At the r2SCAN level, tetragonal palladium oxide shows a G-modulus of 36 GPa and a Young's modulus of 102 GPa.